Relaxed structures from a DFT study of interstitial Ni at the 90° Shockley partial in Ge (Fd-3m)

They can include metastable forms and reference structures, such as a clean host or a free molecule. Learned potentials proposed many of the starting structures, and made any amorphous part.

The defect in the dipole's cell (Ge576Ni, charge +2), relaxed in r2SCAN:
577
Lattice="19.6782 -19.7375 0.0104 21.9969 19.7375 -0.0297 0 0 16.0607" pbc="T T T"
Ge 20.507 -16.856 0.015
Ge 22.791 -16.021 0.014
Ge 22.693 -13.56 0.008
Ge 18.059 -12.735 0.011
Ge 24.974 -12.697 0.005
Ge 11.005 -10.294 0.015
Ge 18.019 -10.267 0.007
Ge 24.942 -10.253 0.001
Ge 20.341 -9.451 0.005
Ge 20.37 -6.985 0.006
Ge 15.728 -6.162 0
Ge 22.694 -6.164 0
Ge 29.564 -6.206 0.012
Ge 8.616 -6.147 0.009
Ge 29.584 -3.766 0.018
Ge 8.533 -3.67 -0.001
Ge 15.831 -3.691 0.002
Ge 22.801 -3.7 0.002
Ge 3.838 -2.88 0.021
Ge 18.202 -2.881 -0.001
Ge 25.131 -2.879 -0.01
Ge 18.519 -0.426 0.008
Ge 1.138 0.412 0.029
Ge 7.676 2.917 -0.004
Ge 21.15 2.87 0
Ge 35.549 2.853 -0.013
Ge 14.359 3.018 0.016
Ge 30.596 3.589 0.039
Ge 23.495 3.699 -0.003
Ge 37.853 3.712 -0.011
Ge 16.661 3.763 0.002
Ge 30.643 6.09 0.013
Ge 16.723 6.201 0.006
Ge 23.611 6.163 -0.002
Ge 32.991 6.938 -0.02
Ge 19.028 7.004 -0.002
Ge 25.951 6.972 -0.001
Ge 25.986 9.443 -0.002
Ge 12.159 9.458 -0.016
Ge 19.051 9.456 0.001
Ge 14.46 10.253 0.02
Ge 21.357 10.276 -0.007
Ge 28.318 10.258 0.009
Ge 21.323 12.736 -0.01
Ge 28.294 12.737 -0.004
Ge 16.723 13.507 -0.016
Ge 23.628 13.56 -0.01
Ge 23.53 16.024 -0.013
Ge 18.909 16.816 -0.013
Ge 31.888 -3.014 0.134
Ge 3.501 -0.414 0.082
Ge 7.954 0.447 0.073
Ge 14.433 12.688 0.05
Ge 13.926 0.64 0.274
Ge 32.411 -0.67 0.621
Ge 11.606 0.647 1.305
Ge 34.696 -0.705 1.64
Ge 11.044 2.999 1.842
Ge 12.198 -6.087 1.943
Ge 12.234 -3.582 1.876
Ge 24.335 0.404 1.932
Ni 35.2 1.532 1.932
Ge 8.719 7.066 1.938
Ge 17.045 -16.854 2.025
Ge 19.344 -16.019 2.025
Ge 19.234 -13.557 2.017
Ge 26.124 -13.526 1.998
Ge 14.525 -12.795 2.017
Ge 21.538 -12.734 2.013
Ge 14.499 -10.297 2.009
Ge 21.499 -10.273 2.01
Ge 28.375 -10.248 1.981
Ge 16.838 -9.465 2.017
Ge 30.691 -9.495 2
Ge 9.838 -9.438 2.025
Ge 23.803 -9.441 2.01
Ge 30.679 -7.077 2.005
Ge 16.871 -6.983 2.02
Ge 23.829 -6.986 2.008
Ge 9.845 -6.929 2.013
Ge 19.215 -6.172 2.014
Ge 26.139 -6.171 1.999
Ge 5.04 -3.69 2.035
Ge 19.323 -3.701 2.019
Ge 26.229 -3.716 2.003
Ge 35.221 -3.044 2.021
Ge 21.671 -2.876 2.006
Ge 28.54 -2.914 2.036
Ge 7.362 -2.829 2.043
Ge 14.676 -2.819 1.987
Ge 28.796 -0.45 1.953
Ge 21.964 -0.419 1.988
Ge 17.489 0.42 2.038
Ge 39.381 0.418 1.989
Ge 4.268 2.886 2.015
Ge 17.718 2.88 2.015
Ge 24.651 2.859 1.993
Ge 27.042 3.644 1.989
Ge 20.037 3.702 2.009
Ge 6.515 3.767 1.981
Ge 13.274 3.896 1.997
Ge 27.125 6.126 1.996
Ge 34.171 6.085 1.984
Ge 20.148 6.163 2.007
Ge 13.3 6.303 2.011
Ge 29.486 6.922 2.037
Ge 15.611 7.033 2.013
Ge 22.467 6.99 2.004
Ge 29.507 9.426 2.015
Ge 15.613 9.463 2.024
Ge 22.505 9.455 2.005
Ge 17.907 10.279 2.008
Ge 24.826 10.276 2.003
Ge 17.869 12.727 2.006
Ge 24.801 12.745 2.002
Ge 20.164 13.543 2.001
Ge 27.122 13.577 2.004
Ge 20.064 15.994 1.993
Ge 22.342 16.844 1.993
Ge 22.027 19.31 2
Ge 32.969 -6.282 2.094
Ge 32.94 -3.857 2.15
Ge 15.176 -0.387 2.086
Ge 4.676 0.432 2.088
Ge 31.646 2.771 2.132
Ge 34.065 3.589 2.06
Ge 7.089 -0.358 2.197
Ge 31.092 0.35 2.398
Ge 11.742 -0.36 3.607
Ge 11.132 -2.768 3.91
Ge 38.218 -0.457 3.944
Ge 35.837 0.339 3.858
Ge 27.654 0.377 3.934
Ge 9.892 3.853 3.863
Ge 9.873 6.277 3.923
Ge 20.515 -16.851 4.032
Ge 22.798 -16.013 4.032
Ge 15.742 -13.569 4.026
Ge 22.689 -13.559 4.023
Ge 18.058 -12.742 4.023
Ge 24.979 -12.73 4.016
Ge 11.003 -10.306 4.028
Ge 18.022 -10.275 4.02
Ge 24.936 -10.283 4.013
Ge 20.342 -9.458 4.017
Ge 27.231 -9.467 3.996
Ge 13.331 -9.434 4.009
Ge 20.373 -6.993 4.017
Ge 27.23 -7.038 4.006
Ge 13.349 -6.928 3.985
Ge 29.541 -6.307 4.009
Ge 22.691 -6.167 4.013
Ge 8.685 -6.059 4.031
Ge 15.71 -6.135 4.025
Ge 29.565 -3.901 4.021
Ge 15.786 -3.651 4.034
Ge 22.796 -3.707 4.011
Ge 8.674 -3.537 4.024
Ge 3.81 -2.889 4.033
Ge 18.178 -2.867 4.028
Ge 25.116 -2.886 4.004
Ge 3.483 -0.424 4.038
Ge 25.342 -0.428 3.981
Ge 1.157 0.421 4.013
Ge 20.869 0.413 4.031
Ge 28.133 2.81 4.045
Ge 14.294 2.907 3.981
Ge 21.162 2.871 4.014
Ge 35.517 2.858 4.013
Ge 7.625 3.017 4.015
Ge 16.605 3.709 4.017
Ge 23.509 3.695 4.001
Ge 37.831 3.704 3.996
Ge 16.7 6.165 4.02
Ge 23.623 6.165 4.007
Ge 32.994 6.92 4.011
Ge 19.01 6.981 4.012
Ge 25.966 6.978 4.001
Ge 12.163 7.071 4.015
Ge 19.041 9.437 4.012
Ge 12.153 9.49 4.02
Ge 26.005 9.459 4.005
Ge 14.468 10.245 4.039
Ge 21.346 10.264 4.013
Ge 28.342 10.293 4.014
Ge 21.314 12.724 4.011
Ge 28.342 12.79 4.006
Ge 16.723 13.522 4.024
Ge 23.617 13.55 4.007
Ge 23.51 16.011 4.002
Ge 18.92 16.83 4
Ge 36.342 -3.767 4.059
Ge 18.498 -0.411 4.086
Ge 14.034 0.444 4.064
Ge 30.636 6.079 4.079
Ge 14.448 12.67 4.07
Ge 31.797 -3.006 4.175
Ge 30.562 3.576 4.165
Ge 8.052 0.628 4.3
Ge 31.235 -0.653 4.701
Ge 10.361 0.636 5.341
Ge 28.914 -0.645 5.741
Ge 34.888 -0.429 5.947
Ge 10.925 2.979 5.871
Ge 17.025 -16.862 6.036
Ge 19.329 -16.03 6.04
Ge 19.224 -13.566 6.035
Ge 26.123 -13.51 6.038
Ge 14.55 -12.745 6.027
Ge 21.529 -12.744 6.032
Ge 14.522 -10.266 6.014
Ge 21.489 -10.283 6.028
Ge 28.384 -10.257 5.999
Ge 16.855 -9.45 6.025
Ge 23.793 -9.459 6.02
Ge 30.686 -9.46 6.035
Ge 9.836 -9.446 6.038
Ge 16.886 -6.979 6.022
Ge 23.812 -7.008 6.022
Ge 30.679 -7.038 6.04
Ge 9.844 -6.941 6.034
Ge 19.226 -6.17 6.023
Ge 26.117 -6.206 6.014
Ge 12.191 -6.095 6.009
Ge 26.177 -3.768 6.016
Ge 5.022 -3.711 6.03
Ge 19.337 -3.706 6.023
Ge 12.221 -3.592 5.984
Ge 28.48 -3.023 6.002
Ge 21.682 -2.876 6.02
Ge 35.17 -2.906 6.031
Ge 7.325 -2.824 6.021
Ge 21.98 -0.421 6.032
Ge 24.312 0.42 6.011
Ge 39.37 0.409 5.951
Ge 4.273 2.9 6.03
Ge 17.704 2.872 6.028
Ge 24.623 2.875 6.025
Ge 13.234 3.741 5.998
Ge 20.033 3.694 6.018
Ge 26.989 3.686 6.028
Ge 34.297 3.655 6.038
Ge 6.526 3.791 6.044
Ge 34.227 6.134 6.011
Ge 13.268 6.187 6.007
Ge 20.145 6.16 6.02
Ge 27.108 6.155 6.021
Ge 8.734 7.046 5.957
Ge 15.576 6.988 6.028
Ge 22.469 6.98 6.016
Ge 15.596 9.43 6.043
Ge 22.505 9.445 6.018
Ge 29.497 9.451 6.03
Ge 17.899 10.245 6.02
Ge 24.826 10.263 6.015
Ge 17.873 12.692 6.018
Ge 24.796 12.732 6.012
Ge 20.157 13.548 6.017
Ge 27.114 13.559 6.013
Ge 20.067 16.008 6.016
Ge 22.35 16.848 6.012
Ge 22.051 19.318 5.989
Ge 32.98 -6.263 6.083
Ge 32.954 -3.84 6.134
Ge 14.631 -2.818 6.066
Ge 6.808 -0.385 6.13
Ge 4.506 0.43 6.071
Ge 17.317 0.426 6.095
Ge 31.969 2.8 6.134
Ge 29.462 6.963 6.053
Ge 14.893 -0.349 6.203
Ge 32.604 0.392 6.418
Ge 10.231 -0.393 7.62
Ge 27.941 0.343 7.842
Ge 10.856 -2.806 7.917
Ge 36.044 0.381 7.927
Ge 9.894 3.84 7.912
Ge 20.509 -16.854 8.048
Ge 22.793 -16.019 8.046
Ge 15.731 -13.567 8.042
Ge 22.695 -13.558 8.04
Ge 18.05 -12.74 8.043
Ge 24.976 -12.694 8.037
Ge 11.007 -10.299 8.045
Ge 18.016 -10.27 8.039
Ge 24.945 -10.249 8.032
Ge 13.342 -9.457 8.024
Ge 20.338 -9.453 8.035
Ge 27.248 -9.433 8.007
Ge 13.375 -6.969 8
Ge 20.37 -6.987 8.036
Ge 27.266 -6.992 8.021
Ge 15.727 -6.162 8.031
Ge 22.693 -6.165 8.03
Ge 29.574 -6.191 8.042
Ge 8.616 -6.147 8.04
Ge 36.322 -3.789 8.012
Ge 8.533 -3.67 8.03
Ge 15.831 -3.691 8.033
Ge 22.801 -3.7 8.033
Ge 29.607 -3.746 8.05
Ge 18.201 -2.881 8.03
Ge 25.132 -2.878 8.021
Ge 18.519 -0.427 8.039
Ge 25.516 -0.432 7.953
Ge 38.347 -0.435 7.986
Ge 20.851 0.415 8.018
Ge 28.201 2.811 7.986
Ge 35.519 2.815 8.043
Ge 7.677 2.917 8.026
Ge 21.147 2.87 8.033
Ge 14.359 3.018 8.046
Ge 23.491 3.699 8.031
Ge 37.825 3.702 8.025
Ge 16.66 3.763 8.032
Ge 30.648 6.088 8.043
Ge 16.723 6.201 8.036
Ge 23.611 6.163 8.03
Ge 9.866 6.263 7.966
Ge 32.996 6.932 8.017
Ge 12.166 7.037 8.009
Ge 19.028 7.005 8.028
Ge 25.952 6.973 8.031
Ge 25.986 9.443 8.029
Ge 12.159 9.458 8.015
Ge 19.051 9.456 8.033
Ge 21.356 10.277 8.025
Ge 28.318 10.259 8.04
Ge 21.322 12.738 8.025
Ge 28.294 12.737 8.027
Ge 16.722 13.51 8.013
Ge 23.628 13.561 8.022
Ge 23.53 16.024 8.021
Ge 18.9 16.832 8.016
Ge 3.838 -2.88 8.053
Ge 3.502 -0.414 8.116
Ge 1.14 0.414 8.067
Ge 7.955 0.448 8.103
Ge 30.613 3.586 8.072
Ge 14.461 10.255 8.05
Ge 14.434 12.689 8.082
Ge 31.918 -2.984 8.174
Ge 13.926 0.64 8.305
Ge 32.484 -0.641 8.698
Ge 11.606 0.647 9.335
Ge 34.793 -0.632 9.751
Ge 12.234 -3.582 9.906
Ge 11.044 2.999 9.872
Ge 19.231 -13.558 10.047
Ge 26.125 -13.525 10.029
Ge 14.501 -12.799 10.048
Ge 21.535 -12.735 10.044
Ge 14.498 -10.301 10.039
Ge 21.498 -10.273 10.04
Ge 28.376 -10.248 10.011
Ge 16.836 -9.467 10.048
Ge 30.691 -9.494 10.03
Ge 23.802 -9.441 10.04
Ge 30.681 -7.075 10.034
Ge 23.83 -6.986 10.038
Ge 9.846 -6.931 10.043
Ge 19.214 -6.172 10.044
Ge 26.14 -6.17 10.029
Ge 12.198 -6.087 9.973
Ge 19.323 -3.702 10.05
Ge 26.233 -3.714 10.032
Ge 35.22 -3.02 10.042
Ge 21.67 -2.877 10.036
Ge 14.676 -2.819 10.018
Ge 21.965 -0.419 10.018
Ge 28.801 -0.449 9.979
Ge 24.336 0.404 9.963
Ge 39.37 0.417 10.022
Ge 4.271 2.887 10.046
Ge 17.716 2.879 10.046
Ge 24.655 2.859 10.024
Ge 34.169 3.531 10.038
Ge 27.048 3.644 10.018
Ge 20.035 3.702 10.04
Ge 6.517 3.768 10.011
Ge 13.274 3.896 10.027
Ge 27.128 6.126 10.027
Ge 34.156 6.051 10.021
Ge 20.147 6.163 10.038
Ge 13.3 6.302 10.041
Ge 15.611 7.033 10.043
Ge 22.467 6.99 10.035
Ge 8.719 7.067 9.968
Ge 29.508 9.425 10.045
Ge 22.504 9.455 10.036
Ge 17.906 10.281 10.038
Ge 24.825 10.277 10.034
Ge 17.867 12.729 10.037
Ge 24.802 12.745 10.033
Ge 20.158 13.553 10.032
Ge 27.122 13.577 10.034
Ge 20.053 16.008 10.025
Ge 22.337 16.845 10.025
Ge 22.019 19.31 10.033
Ge 17.042 -16.855 10.053
Ge 19.341 -16.019 10.055
Ge 9.839 -9.441 10.055
Ge 16.871 -6.985 10.051
Ge 32.97 -6.282 10.126
Ge 5.04 -3.69 10.066
Ge 28.545 -2.912 10.066
Ge 7.362 -2.829 10.074
Ge 15.176 -0.387 10.116
Ge 4.678 0.433 10.12
Ge 17.488 0.42 10.069
Ge 31.708 2.763 10.145
Ge 29.489 6.921 10.066
Ge 15.613 9.462 10.054
Ge 32.952 -3.858 10.182
Ge 7.09 -0.358 10.228
Ge 31.094 0.354 10.426
Ge 11.742 -0.36 11.637
Ge 11.132 -2.768 11.941
Ge 35.754 0.352 11.856
Ge 9.892 3.852 11.894
Ge 15.724 -13.586 12.049
Ge 24.979 -12.73 12.046
Ge 18.017 -10.284 12.05
Ge 24.936 -10.283 12.043
Ge 20.338 -9.462 12.047
Ge 27.231 -9.467 12.026
Ge 13.332 -9.433 12.038
Ge 20.371 -6.997 12.046
Ge 27.23 -7.038 12.036
Ge 13.349 -6.928 12.016
Ge 29.541 -6.308 12.038
Ge 22.69 -6.168 12.043
Ge 22.796 -3.708 12.04
Ge 25.116 -2.886 12.032
Ge 25.346 -0.427 12.01
Ge 38.172 -0.437 11.972
Ge 1.155 0.421 12.043
Ge 27.661 0.379 11.962
Ge 35.482 2.822 12.02
Ge 14.293 2.907 12.012
Ge 21.162 2.871 12.043
Ge 7.625 3.016 12.045
Ge 16.604 3.709 12.047
Ge 23.509 3.695 12.03
Ge 37.808 3.681 12.022
Ge 23.624 6.165 12.037
Ge 9.873 6.276 11.953
Ge 32.995 6.92 12.039
Ge 19.009 6.982 12.042
Ge 25.967 6.978 12.031
Ge 12.162 7.07 12.044
Ge 19.04 9.437 12.041
Ge 12.153 9.489 12.05
Ge 26.005 9.459 12.035
Ge 21.345 10.266 12.042
Ge 28.343 10.293 12.043
Ge 21.312 12.727 12.039
Ge 28.342 12.79 12.036
Ge 23.616 13.551 12.037
Ge 23.509 16.011 12.031
Ge 18.9 16.846 12.031
Ge 20.518 -16.852 12.059
Ge 22.799 -16.013 12.061
Ge 22.69 -13.559 12.052
Ge 18.045 -12.753 12.052
Ge 11.005 -10.307 12.058
Ge 8.685 -6.059 12.061
Ge 15.71 -6.134 12.055
Ge 29.567 -3.902 12.05
Ge 36.329 -3.768 12.079
Ge 15.786 -3.651 12.065
Ge 8.674 -3.537 12.054
Ge 3.809 -2.889 12.063
Ge 18.179 -2.866 12.058
Ge 3.481 -0.424 12.067
Ge 18.498 -0.411 12.116
Ge 14.034 0.444 12.095
Ge 20.869 0.413 12.061
Ge 28.157 2.811 12.065
Ge 30.641 6.08 12.108
Ge 16.7 6.165 12.05
Ge 14.468 10.243 12.069
Ge 14.448 12.666 12.1
Ge 16.72 13.524 12.055
Ge 31.799 -3.008 12.202
Ge 30.599 3.576 12.177
Ge 8.053 0.628 12.33
Ge 31.235 -0.654 12.721
Ge 10.362 0.636 13.372
Ge 28.916 -0.648 13.77
Ge 10.924 2.979 13.902
Ge 14.522 -10.266 14.043
Ge 28.383 -10.259 14.029
Ge 23.792 -9.46 14.049
Ge 26.116 -6.207 14.043
Ge 12.191 -6.095 14.039
Ge 26.174 -3.768 14.044
Ge 12.221 -3.591 14.015
Ge 28.476 -3.026 14.029
Ge 21.683 -2.876 14.049
Ge 34.88 -0.437 13.984
Ge 24.314 0.42 14.039
Ge 39.354 0.405 13.978
Ge 24.629 2.874 14.05
Ge 13.233 3.741 14.028
Ge 20.034 3.695 14.047
Ge 26.998 3.685 14.047
Ge 34.226 6.137 14.044
Ge 13.268 6.187 14.037
Ge 20.145 6.16 14.05
Ge 8.734 7.045 13.987
Ge 22.469 6.98 14.044
Ge 22.504 9.445 14.046
Ge 24.826 10.263 14.044
Ge 17.872 12.692 14.046
Ge 24.796 12.732 14.041
Ge 20.155 13.549 14.043
Ge 27.114 13.559 14.042
Ge 20.063 16.01 14.037
Ge 22.347 16.848 14.039
Ge 22.042 19.317 14.012
Ge 17.027 -16.865 14.059
Ge 19.331 -16.032 14.063
Ge 19.224 -13.568 14.062
Ge 26.123 -13.511 14.068
Ge 14.55 -12.745 14.056
Ge 21.529 -12.745 14.06
Ge 21.488 -10.284 14.058
Ge 16.855 -9.451 14.054
Ge 30.685 -9.463 14.065
Ge 9.836 -9.445 14.065
Ge 16.886 -6.979 14.052
Ge 23.811 -7.009 14.052
Ge 30.676 -7.042 14.07
Ge 9.844 -6.94 14.064
Ge 32.978 -6.269 14.111
Ge 19.226 -6.17 14.052
Ge 5.022 -3.711 14.059
Ge 19.338 -3.706 14.053
Ge 35.167 -2.911 14.066
Ge 7.325 -2.824 14.051
Ge 14.631 -2.818 14.097
Ge 21.982 -0.421 14.062
Ge 4.507 0.43 14.099
Ge 17.317 0.426 14.125
Ge 4.273 2.899 14.059
Ge 17.704 2.872 14.058
Ge 34.294 3.659 14.062
Ge 6.526 3.79 14.074
Ge 27.109 6.155 14.051
Ge 15.575 6.987 14.058
Ge 29.462 6.963 14.081
Ge 15.596 9.429 14.074
Ge 29.498 9.45 14.059
Ge 17.898 10.245 14.05
Ge 32.95 -3.848 14.163
Ge 6.809 -0.386 14.16
Ge 14.893 -0.349 14.233
Ge 31.968 2.801 14.174
Ge 32.595 0.391 14.439
Ge 10.231 -0.393 15.651
Ge 10.856 -2.806 15.947
Ge 27.941 0.341 15.872
Ge 36.073 0.368 15.94
Ge 9.893 3.84 15.943
Ge 27.244 -9.44 16.037
Ge 13.375 -6.968 16.03
Ge 36.325 -3.791 16.042
Ge 38.36 -0.456 16.024
Ge 25.517 -0.433 15.983
Ge 20.852 0.415 16.047
Ge 28.192 2.81 16.014
Ge 9.866 6.262 15.996
Ge 12.166 7.036 16.039
Ge 15.743 -13.561 16.065
Ge 13.342 -9.457 16.053
Ge 27.258 -7.001 16.052
